ordered InSe0.75S0.25 [C2/m], atomically thin sheet, 2-layer by MACE-MPA-0+D3(BJ) (machine-learned potential) → cleaving energy 0.29 J/m²
SbVC2 [R3m], atomically thin sheet, 1 layer thick by PBE+D3(BJ) → cleaving energy 0.44 J/m²
MoSSe [P63mc], atomically thin sheet, 3-layer by PET-OMAD-S+D3(BJ) (machine-learned potential) → cleaving energy 0.95 J/m²
MoVS4 [Pmma], atomically thin sheet, 1 layer thick by PBE+D3(BJ) → cleaving energy 0.58 J/m²
BiSb3Te6 [Pm], atomically thin sheet, 1 layer thick by PET-MAD-S 1.6+D3(BJ) (machine-learned potential) → cleaving energy 0.36 J/m²
ordered AlSe0.5S0.5 [P3m1], atomically thin sheet, 4-layer by LDA → cleaving energy 0.13 J/m²
Sb2S3 [C2/m], atomically thin sheet, 2-layer by PET-OMat-S+D3(BJ) (machine-learned potential) → cleaving energy 0.30 J/m²
3R-WS2 [R3m], atomically thin sheet, 2-layer by SevenNet-l3i5+D3(BJ) (machine-learned potential) → cleaving energy 0.57 J/m²
HfZrS3Se [Pm], atomically thin sheet, 2-layer by PET-MAD-S 1.6+D3(BJ) (machine-learned potential) → cleaving energy 0.35 J/m²
ordered GeS0.5Se0.5 [Pmc21], atomically thin sheet, 1 layer thick by rev-vdW-DF2 → cleaving energy 0.50 J/m²
ordered Hf0.5Ti0.5Se2 [C2/m], atomically thin sheet, 2-layer by PBE+D3(BJ) → cleaving energy 0.50 J/m²
HfPtS4 [P2/m], atomically thin sheet, 1 layer thick by r2SCAN+D3(BJ) (remark: doubtful: the cell's symmetry or starting geometry may have kept it from a lower structure) → cleaving energy 0.37 J/m²